Calculated properties

1. monoclinic SrCa$_5$P$_3$At$_3$ in No. 8: PET-MAD-S 1.6 (machine-learned potential) V/N 32.2 Å^3/atom
2. ScAlN2 in P3m1, -2.4% biaxial strain in the (0001) plane, other dimensions held: RS-DDH theoretical band gap 4.34 eV